Simulation summary

Crystal & Symmetry & Method & Calculated density [g cm⁻³] & Formation energy ΔE$_{cp}$ relative to the most competing phases [meV atom⁻¹] & Atomisation energy per atom [eV per atom] & lab value \\
\hline
potassium cyanide (KCN) & R3m & r2SCAN & 1.87 & 150 & 4.77 & KCN (Fm-3m): density 1520 kg/m³ (289 K) \\